Computed values

We ran binary-encounter-Bethe (BEB) theory on G0W0 levels//ωB97X-D3(BJ) on gaseous AlMe2F (name: fluorodimethylaluminium) (remark: not checked against measurements) and found that its total ionization cross section at an incident electron energy of 100 eV is 9.89 Å², its total ionization cross section at an incident electron energy of 200 eV is 7.97 Å², its total ionization cross section at an incident electron energy of 500 eV is 4.73 Å² and its total ionization cross section at an incident electron energy of 1000 eV is 2.88 Å².
We ran r2SCAN+rVV10 on platinum cluster (n = 3) on a bare InP(110) substrate (lowest form found, including any reaction with the surface) (remark: this method missed its lab check; an atom lies within the surface; may include a change of the surface itself; it reacts with the surface, and a lower structure may well be missing) and found that its energy released per atom when isolated adatoms aggregate into the cluster (positive if exothermic) is 0.56 eV.
When an O vacancy with added N near the interface of nitrided SiO2 on the polar faces of 4H-SiC (0.9 Å into the amorphous SiO2 from interface 1, the Si face, (0001), of 4H-SiC against nitrided SiO2) is calculated with HSE06 hybrid DFT (remark: one site in one model; this method missed its lab check), the 0/-1 trap level above the valence band edge of 4H-SiC is 1.35 eV.
When a Br atom (in Br2Sn; bonded to Sn; one of 2 alike) of the adsorbed product of the step O-H* + O-SnBr3* → (O)2SnBr2* + HBr (earlier: SnBr4 binds at O-H and loses Br as HBr) on amorphous SiO2 surface at a coverage of 4.1 OH per nm² (coverage 0.69 per nm²) is calculated with r2SCAN ΔSCF on r2SCAN+rVV10 geometries (remark: not checked against measurements; one small patch, and a learned potential made the glass; the surface is metastable, as it has a lower form; the product may have lower forms), the ΔBE(Br 3d5/2) vs. Br bonded to Sn in SnBr4(g) is 0.00 eV, the initial-state contribution to the Br 3d5/2 core-level shift relative to Br bonded to Sn in gas-phase SnBr4 is 0.45 eV and the Br 3d5/2 core-level shift minus its initial-state part, relative to Br bonded to Sn in gas-phase SnBr4 is -0.45 eV.
When W(NtBu)2(NMe2)2 adsorbed on bare In0.5Ga0.5As(110) (coverage 0.51 per nm², intact) is calculated with ωB97M-V//r2SCAN+rVV10 (remark: the same calculation in r2SCAN+rVV10 missed its lab check; the alloy is an ordered stand-in), the adsorption energy E_ads (negative = exothermic) is -1.71 eV.
When oxygen incorporated on the phosphorus sublattice next to oxygen incorporated on the phosphorus sublattice in zinc-blende GaP (space group F-43m, #216) (charge -2, C1 symmetry, local vibrational mode: the 2nd highest of 5, shared by the defect's O and O) is calculated with r2SCAN meta-GGA (remark: the cell may be too small), the harmonic frequency ω is 503 cm⁻¹, the harmonic wavenumber for a supercell of 64 lattice sites with single-k-point sampling is 504 cm⁻¹ and the harmonic wavenumber ν̃ of the doubly ¹⁸O-labelled defect (both ¹⁶O replaced) is 476 cm⁻¹.
When the acid dissociation [Sn(C3H3O4)(H2O)3]⁺(aq) ⇌ [Sn(C3H2O4)(H2O)2](aq) + H2O + H⁺(aq) (ligand, in any protonation state: malonate) is calculated with r2SCAN-D4/SMD//B3LYP-D4 with no outer waters and a literature proton hydration energy (remark: the same calculation in ωB97M-V/SMD missed its lab check; the method's mean absolute error on like measurements is 4.0 log units), the acidity constant pK_a at 25 °C is -1.4.
We ran HSE06-D3(BJ)//r2SCAN+rVV10 on the etch step (*Ge)(*Si)(*SiF)GeF + F2(g) → (*Ge)(*SiF)GeF2 + *SiF (F2 breaking the Ge-Si back bond) on Si0.5Ge0.5(100)-(2×1):F (one F per dimer atom) (at the Ge that starts bonded to F at 1.75, Si at 2.40, Si at 2.47 and Ge at 2.44 Å, whose 2.40 Å bond breaks, 1.22 nm² cell) (remark: its k-points omit Γ, so the gap may be too wide; one random arrangement of the alloy) and found that its calculated electronic gap of the starting thin slab model, counting surface states is 1.82 eV, its highest occupied level of the slab relative to the vacuum level before reaction is -7.38 eV, its pre-reaction lowest unoccupied energy level of the slab with respect to vacuum is -5.55 eV, its calculated post-step slab gap (thin slab, incl. surface states, free of gaseous products) is 1.97 eV, its E_HOMO − E_vac of the slab (after the step, any gaseous product desorbed) is -7.58 eV and its vacuum-aligned lowest unoccupied level of the product slab, free of gaseous products is -5.62 eV.
We ran DFT (PBEsol) on perovskite SrZrO3 with 1 Al and 1 Ta both substituting for Zr per 8 formula units (lowest arrangement found, stress-free, space group P-1, pseudocubic axes a ≤ b ≤ c) (remark: the same calculation in r2SCAN+rVV10 missed its lab check) and found that its polar soft-mode frequency ω_SM along a is 58 cm⁻¹, its polar soft-mode frequency ω_SM along b is 58 cm⁻¹, its polar soft-mode frequency ω_SM along c is 58 cm⁻¹, its soft-mode share of the a-axis lattice permittivity is 0.21, its Δε_soft/ε_ion along b is 0.39 and its relative weight of the soft mode in the phonon part of the permittivity (E ∥ c) is 0.29.
When the aqueous speciation reaction [B(C2H4NO2)(OH)2] + H2O = [B(C2H4NO2)(OH)3]^- + H^+ (ligand, in any protonation state: glycinate) is calculated with DLPNO-CCSD(T)/CBS//B3LYP-D4 plus ωB97M-V/SMD solvation with no outer waters and a literature proton hydration energy (remark: the same calculation in ωB97M-V/SMD missed its lab check; the method's mean absolute error on like measurements is 4.4 log units), the acidity constant pK_a at 25 °C is 13.3.
When the transition state of oxygen in-diffusion at the Si–Ti-terminated Ti5Si3(0001) surface (2.1 O atoms/nm², between its most stable site on the surface and that up to 2.15 Å deep) is calculated with rev-vdW-DF2, the vibrational wavenumber of O in the frozen host (lower of two modes normal to the path) is 444 cm⁻¹ and the upper transverse-mode frequency of oxygen in the rigid-lattice approximation is 681 cm⁻¹.
When the surface step SiH3N(CH3)2* → N(CH3)2* + SiH3* on Si-terminated C54-TiSi2(111) with a preadsorbed I coverage of 5.9 nm⁻² (1.36 nm² cell) is calculated with rev-vdW-DF2 (remark: the layer has a lower arrangement that the search missed; the surface itself rearranges), the stretched N-Si bond length in the TS geometry (bond breaking) is 2.46 Å, the magnitude of the imaginary frequency at the transition state in the rigid-slab approximation is 153 cm⁻¹, the Bader charge on the adsorbate in the transition state (net) is -0.94 e and the zero-point energy correction to the forward activation energy is 0.01 eV.
When a C atom (in a molecule with no bond to the surface; bonded to H, 2 C and Ru; one of 5 alike) of intact adsorbed (2,4-dimethylpentadienyl)(ethylcyclopentadienyl)ruthenium on β-Si3N4(0001) surface with 6.0 NH2 and 6.0 NH groups per nm² (coverage 0.67 per nm²) is calculated with r2SCAN ΔSCF on r2SCAN+rVV10 geometries (remark: its lab check passed, but had no case like this), the C 1s BE (vs. E_vac of the adsorbate-free surface, one-point calibration to experiment) is 289.32 eV.
When an ordered monolayer of the alcohol C12H26O (R-OH → RO* + H*, R = dodecyl, H* on a surface anion) on bare RuO2(110) is calculated with rev-vdW-DF2 (remark: this kind of calculation missed its lab check; r2SCAN+rVV10's magnetism here may be an artefact; at one density or more, protons moved, so the layer isn't quite the equation's product; at one density or more, without spin, though the layer may be magnetic), the most stable coverage by energy per molecule (among 2.55, 3.4 and 5.1) is 2.55 molecules/nm².
We ran PBEsol on HSE06 geometries on silver incorporated on the zinc sublattice next to lithium incorporated on the zinc sublattice in wurtzite ZnO (charge -1, spin 1/2, about Cs symmetry, nucleus: Li with 4 O at 1.92 to 2.09 Å, part of the defect, 2.87 Å from the atom with the most spin) and found that its isotropic HFCC of ⁷Li is -0.73 MHz, its anisotropic ⁷Li hyperfine constant b (A∥ = a + 2b) is 0.84 MHz, its ⁷Li quadrupolar coupling constant C_Q is -0.09 MHz and its net unpaired spin inside the atomic Voronoi polyhedron is 0.004 electrons.
We ran PBEsol (partly with r2SCAN force constants) + T-matrix on silicon at an interstitial site in monoclinic Ga2O3 (charge +4) (remark: not checked against measurements; the defect's scattering is probably a little low; a charged defect's resonance can depend on the cell's size; rough, as a distortion around the defect is nearly unstable) and found that its lowest-lying phonon scattering resonance frequency, phase-shift derived, sharp or broad is 1.1 THz.
We ran r2SCAN meta-GGA on an O atom (bonded to 4 Zn; 3.89 Å from the defect) at interstitial H (charge -1; as a hydroxyl; nearest metals Zn at 2.4 Å, Zn at 2.5 Å, Zn at 2.7 Å, Zn at 2.8 Å and In at 2.8 Å) in amorphous indium-zinc oxide (1:5 In:Zn) (remark: such values missed their lab check; a learned potential made the glass; it may ionize in a larger cell; metals trap two of the electrons, and in HSE06 such forms are almost never as stable as charge +1; includes a lasting rearrangement of the glass) and found that its NQCC C_Q for ¹⁷O is 2.80 MHz and its EFG asymmetry parameter η is 0.07.
We ran r2SCAN ΔSCF on HSE06 geometries on a Zr atom (bonded to 6 O at 1.92 to 2.25 Å; 2.2 Å from the defect's centre; 4.7 Å into the amorphous Hf0.5Zr0.5O2 from the other interface) at an O vacancy (charge +2; 5.6 Å into the amorphous Hf0.5Zr0.5O2 from the interface) in a stack of amorphous SiO2 capped with amorphous Hf0.5Zr0.5O2 (remark: atoms' shifts narrowly missed their lab check; one small model of the interface; includes a wider rearrangement of the stack) and found that its Zr 3d BE shift (reference: mean peak position inside the amorphous Hf0.5Zr0.5O2, defect absent) is 0.25 eV.
We ran BEEF-vdW on rescaled rev-vdW-DF2 geometries on subsurface interstitial B under the Al/Rh-terminated RhAl(110) surface (1.3 B atoms/nm², most stable site 2.15 to 4.3 Å deep) (remark: the same calculation in rev-vdW-DF2 missed its lab check on pure metals) and found that its energy change on absorbing one boron atom from BH3 gas, leaving 3/2 H2 in the gas phase (negative if energy is released) is 2.31 eV and its E − E(B on surface) is 2.40 eV.
When Mo–O bond cleavage in MoO2(OH)-OMoO2OH (a cluster model of MoO3) by H2O2 in aqueous solution with the reagent's O–O bond left intact (3 further explicit waters, etchant at 1 mol/L, a path on which the metal first binds the new group) is calculated with ωB97M-V/SMD//B3LYP-D4 (remark: this method missed its lab check; includes the metal's uptake of water; the metal may hold too few waters; forms with a further bridge, which can be much lower, were left out), the complexation free energy at 25 °C (reactant complex minus separated reactants) is -0.8 kJ mol⁻¹, the G_rel of the 1st TS (forming Mo–O bond, 25 °C, zero at separated reactants) is 18.4 kJ mol⁻¹, the relative Gibbs energy of intermediate 1 (bond intact, new group other than H2O on the metal center, 25 °C, separated reactants = 0) is 4.2 kJ mol⁻¹, the relative Gibbs energy ΔG of INT2 (bond uncleaved, incoming non-water group bound to the metal, 25 °C, separated reactants as zero) is -11.9 kJ mol⁻¹ and the free energy of the H-transfer transition state TS3 relative to the isolated reactants at 25 °C is 21.2 kJ mol⁻¹.
We ran HISS on missing O atom near the interface of a HfSiO4 film on Si(001) (2.7 Å into the amorphous HfSiO4 from interface 1, the upper (001) face of Si against HfSiO4, at a site bonded to 2 Hf + 1 Si, Fermi level at the VBM of Si, against O2 molecules) (remark: one site in one model; includes a wider rearrangement of the stack; not converged with the cell's size; a lower structure may be missing; not checked against measurements) and found that its formation energy of the +2 charge state is 4.72 eV.
We ran HSE06 hybrid DFT on interstitial O near the interface of SiO2 on GaN(1-100) (0.5 Å into the amorphous SiO2 from interface 1, bonded to 2 Si at charge 0, bonded to 2 Si at charge -2) (remark: one site in one model; the defect moves or rebonds away from this site; this method missed its lab check) and found that its isotropic HFCC (14N) of the atom with the largest spin population, charge state -1 is 58.9 MHz.
When the gas-phase TaH3Br2···SiH4 adduct formed prior to ligand exchange to TaH4Br and SiH3Br (singlet) is calculated with ωB97X-D3(BJ), the entropy relative to the separated reactants at 298 K and 1 bar is -160.1 J/(mol K), the Ta–Si distance for the extra bond between the two reactants is 2.61 Å, the Ta-Si Mayer bond order (extra bond between the reactants) is 0.54, the Ta–H distance for the extra bond between the two reactants is 2.05 Å, the Ta-H Mayer bond order (extra bond between the reactants) is 0.24 and the H–Si distance for the extra bond between the two reactants is 2.06 Å.
When a bilayer of BiTeBr (Br-Bi-Te from the bottom) on BiTeBr (Te-Bi-Br from the bottom) sliding from AbC AcB to AbC BaC stacking (sites lettered from the bottom, anions in capitals) is calculated with DFT-LDA (remark: not checked against measurements; the LDA lacks long-range dispersion), the interlayer adhesion energy is 8.45 meV/Å^2.